v2-sregTM run on monoclinic Zr3Ga7 (1 0 0) surface in C2/m, film 15.0 angstroms in thickness finished: E_vac − E_F = 4.02 eV
r2SCAN run on tetragonal PdFeOTe (1 0 0) surface in P4/nmm, film 7.7 angstroms in thickness (remark: doubtful: it includes the strain energy of another functional's geometry) finished: surface energy σ = 0.74 J/m²
r2SCAN run on hexagonal CdO (0001) surface in P63/m, film 3.7 angstroms in thickness finished: VBM depth below vacuum = 6.21 eV
BEEF-vdW run on CoNbGe2 in P4/nmm, (100) surface, 12.9 Å film finished: density of states N(E) averaged over approximately E_F ± 0.2 eV = 0.607 states/eV per atom
r2SCAN+rVV10 run on monoclinic AgGaTe2 (1 0 0) surface in P21/c, film 7.6 angstroms in thickness finished: electron affinity = 3.68 eV
r2SCAN run on monoclinic WAs2 in C2/m finished: average volume per atom = 17.0 A^3/atom
SOGGA run on monoclinic Pd8Cu2In in C2/m (remark: doubtful: it includes the strain energy of another functional's geometry) finished: formation energy per atom = -0.20 eV per atom
HSE06 run on trigonal Mg6Pd2Zn (11-20) surface in P-3m1, film 9.2 angstroms in thickness finished: calculated E_gap = 0.00 eV
r2SCAN run on orthorhombic Ta2CN (1 1 0) surface in Cmc21, film 4.1 angstroms in thickness finished: E_vac − E_F = 3.04 eV
HSE06 run on triclinic Cu2HfS2Se in P-1, Br at the Se position (Br_{Se}), 1 out of 4 (remark: doubtful: it includes the strain energy of another functional's geometry) finished: substitution energy E_sub = 1.38 eV
EAM (force field) run on rhombohedral Co3AgCu3 in R3m finished: lowest q = 0 optical phonon frequency ν_opt (minus sign if imaginary) = 34.42 cm-1
r2SCAN run on rhombohedral Ba2AuCu (11-20) surface in R3m, film 11.4 angstroms in thickness finished: density of states N(E) averaged over approximately E_F ± 0.2 eV = 0.634 states/eV per atom
PBEsol run on NaLiBeGeSe4 in I-4 finished: average volume per atom = 22.7 A^3/atom
r2SCAN run on hexagonal Nb4VN5 in P-6m2, O at the N position (O_{N}) (site 2 of 3), 1 out of 20 finished: density of states N(E) averaged over approximately E_F ± 0.4 eV = 0.101 states/eV per atom
HSE06 run on rhombohedral NaAg2AlF6 in R-3, Sr at the Na position (Sr_{Na}), 1 out of 4 finished: calculated largest eigenvalue gap in the neighborhood of the Fermi level = 3.990 eV, calculated electronic gap between occupied and empty levels = 0.000 eV
r2SCAN run on monoclinic LaY3Hf2Zr2O14 in C2/m finished: mean separation ⟨d⟩ between hafnium and its 6 closest neighbors = 2.064 Å, mean separation ⟨d⟩ between zirconium and its 6 closest neighbors = 2.088 Å
PBEsol run on rhombohedral Co3NiAl3 (11-20) surface in R3m, film 6.6 angstroms in thickness finished: density of states N(E) averaged over approximately E_F ± 0.2 eV = 1.057 states/eV per atom, spin polarization P close to the Fermi level = -54.87 %, largest atomic spin magnetic moment = 1.571 μB
r2SCAN run on rhombohedral Hf2InC (11-20) surface in R3m, film 9.8 angstroms in thickness finished: surface energy σ = 2.28 J/m²
PBEsol run on monoclinic Pd8Cd7AuBi2 in C2 finished: D_calc = 11.77 g/cm3, average nearest-neighbor distance = 2.816 Å, lattice parameter a = 9.974 Å, unit-cell parameter b = 9.053 Å, lattice constant c = 7.618 Å, conventional unit cell angle β = 112.4 °
r2SCAN run on TaRhNiZn in I-4m2, (100) surface, 5.8 Å film finished: E_vac − E_F = 4.54 eV
PBEsol run on tetragonal Cd4AsSe2I (1 0 0) surface in I-42m, film 6.2 angstroms in thickness finished: VBM depth below vacuum = 5.47 eV
OFR2 run on WPt3 in P63/mmc finished: density of states N(E) averaged over approximately E_F ± 0.2 eV = 0.587 states/eV per atom
r2SCAN run on tetragonal ReOCl4 in I4, neutral missing Cl atom (v_{Cl}), 30 atoms per supercell finished: total spin moment per cell = 6 μB, largest atomic spin magnetic moment = 0.693 μB
PET-OMAD-S (machine-learned potential) run on La9In3C2 in P-3m1, neutral C vacancy, 28-atom cell, from the pure elements finished: E_f = 0.44 eV
HSE06 run on triclinic La13Zn2 in P-1, Au at the Zn position (Au_{Zn}), 1 out of 4 (remark: doubtful: it includes the strain energy of another functional's geometry) finished: substitution energy E_sub = -0.91 eV
SevenNet-0+D3(BJ) (machine-learned potential) run on tetragonal BiOBr in P4/nmm, neutral missing Br atom (v_{Br}), 24-atom supercell, referenced to the pure elements finished: E_f = 2.32 eV
HISS run on CaF2 in Fm-3m, (311) surface, 11.4 Å film finished: electron affinity = 1.12 eV
HSE06 run on TiCo2P2 in P-3m1 finished: density of states N(E) averaged over approximately E_F ± 0.4 eV = 0.401 states/eV per atom
revTPSS run on monoclinic NaO4I (0 0 1) surface in C2/c, film 5.9 angstroms in thickness (remark: doubtful: it includes the strain energy of another functional's geometry) finished: surface energy σ = 0.13 J/m²
PBEsol run on NbRh3 in Pm-3m, Pd substituting for Nb, 12.5% Pd finished: density of states N(E) averaged over approximately E_F ± 0.4 eV = 0.824 states/eV per atom
PBEsol run on monoclinic Sc2In2GaN5 (1 1 0) surface in C2/m, film 12.1 angstroms in thickness finished: surface energy σ = 2.01 J/m²
HSE12s run on tetragonal Ba6CaMg in I4/mmm finished: calculated E_gap = 0.00 eV